First-principles data

* N_O point defect close to the interface of amorphous Al₂O₃ on amorphous InGa₃Zn₂O₈, layer: amorphous Al₂O₃, distance from interface 1: 1.8 Å, bonded atoms: 2 Al + 1 Ga: HISS (remark: one site in one model; a metastable level in HSE06; includes a wider rearrangement of the stack; the same calculation in HSE06 missed its lab check) E(+2/0) − E_V, with E_V of amorphous InGa₃Zn₂O₈ 2.43 eV
* Ga_Hf point defect close to the interface of amorphous HfO₂ on amorphous InGa₃Zn₂O₈, within a-HfO₂, 1.9 Å beyond interface 1, first shell of 6 O: TASK (remark: one site in one model; a metastable level in HSE06; involves a charge at which the stack's own anions bond to each other; not converged with the cell's size; the same calculation in HSE06 missed its lab check) E(+1/0) − E_V, with E_V of amorphous InGa₃Zn₂O₈ 0.92 eV